monoclinic CuGeSbO5 (C2/c, No. 15) by DFT (r2SCAN) → magnetic moment 0.0 μB/atom
orthorhombic GdY2Rh2PdTl3 (Amm2, No. 38) by DFT (r2SCAN) → magnetic moment 0.8 μB/atom
triclinic Eu2As2O7 (P1, No. 1) by DFT (r2SCAN) → magnetic moment 1.2 μB/atom
tetragonal YScTi2Ge2 (P4mm, No. 99) by DFT (r2SCAN) → magnetic moment 0.0 μB/atom
monoclinic Sr2NiF7 (P2_1/c, No. 14) by r2SCAN+U → magnetic moment 0.1 μB/atom
orthorhombic Sc2TiNi4Si4 (Immm, No. 71) by DFT (r2SCAN) → magnetic moment 0.0 μB/atom
trigonal KCeCu2P2 (P-3m1, No. 164) by DFT (r2SCAN) → magnetic moment 0.2 μB/atom
tetragonal HfNi15Zn4 (P4/mmm, No. 123) by DFT (r2SCAN) → magnetic moment 0.3 μB/atom
monoclinic Ag2Sc2US6 (C2/m, No. 12) by DFT (r2SCAN) → magnetic moment 0.0 μB/atom
orthorhombic Ti4MnGa3 (Pmm2, No. 25) by DFT (r2SCAN) → magnetic moment 0.2 μB/atom
rhombohedral Rb3Sc3CrTe8 (R-3m, No. 166) by r2SCAN+rVV10 → magnetic moment 0.0 μB/atom
monoclinic Ti8NiSb2 (C2/m, No. 12) by DFT (r2SCAN) → magnetic moment 0.0 μB/atom
monoclinic PbMnCl5 (C2/c, No. 15) by r2SCAN+U+rVV10 → magnetic moment 0.0 μB/atom
rhombohedral MnTi3V2(PO4)6 (R3, No. 146) by r2SCAN+U → magnetic moment 0.0 μB/atom
cubic V6CoAs (Pm-3, No. 200) by DFT (r2SCAN) → magnetic moment 0.3 μB/atom
cubic MnNiCuZn (F-43m, No. 216) by DFT (r2SCAN) → magnetic moment 1.1 μB/atom